When a neutral vacant Ga site (next to 1 Ga and 3 Se) in a sheet of Ga2SeS (36-atom simulation cell) is calculated with PBE (remark: doubtful), the valence band maximum below the vacuum level is 5.88 eV.

We ran PBE on BiRuO3 (R3c, #161) (remark: doubtful) and found that its electronic density of states near the Fermi level (within about 0.4 eV) is 0.628 states/eV per atom.

We ran PBE on TiRuGe2O8 (Imm2, #44) and found that its mean interatomic distance between germanium and its 6 nearest neighbouring atoms is 1.932 angstrom.

When the (10-10) surface of wurtzite ZnSe (P63mc) (10.4 Å film) is calculated with r2SCAN, the EA is 3.70 eV. In the lab, ZnSe (cubic, F-43m) shows an electron affinity of 4.09 eV.

We ran PBE on Zr substituting for Bi (site 2 of 2) in a sheet of Bi2InSbS2Te4 (1 in 4) (remark: doubtful: it includes the strain energy of another functional's geometry) and found that its energy of substitution is -2.18 eV.

We ran PBEsol on a sheet of Ta3SeS5 (remark: doubtful) and found that its vacuum work function is 4.98 eV.

When theta-Al2O3 (C2/m, #12) is calculated with PBE+rVV10L (remark: doubtful: it includes the strain energy of another functional's geometry), the formation enthalpy is -3.07 eV per atom. In experiments on Al2O3 (α, R-3c), the formation enthalpy is -1675.7 kJ/mol.

When a neutral Mn antisite on the Sr site in Sr2MnO4 (I4/mmm, #139) (28-atom simulation cell, with respect to the elemental phases) is calculated with r2SCAN, the energy of formation is 3.95 eV.

We ran PBEsol on a (10-10) slab of w-AlN (8.1 Å thin film) and found that its calculated smallest valence-to-conduction band gap at the same k-point is 2.636 eV. Experimentally, bulk AlN (wurtzite, P63mc) has a band gap of 5.9 eV (300 K).

We ran PW91 on a (11-20) slab of Si2CGe (P3m1, #156) (8.7 Å thin film) (remark: doubtful) and found that its electronic density of states near the Fermi level (within about 0.2 eV) is 0.151 states/eV per atom.

When CoNi2Cu3 (P3m1, #156) is calculated with TPSS, the electronic density of states near the Fermi level (within about 0.4 eV) is 0.844 states/eV per atom, the spin polarization around the Fermi energy is -45.77 % and the largest single-site spin moment (m_max) is 1.633 μ_B.

We ran r2SCAN on ScCuTe2 (P3m1, #156) and found that its volume is 26.0 Å^3/atom.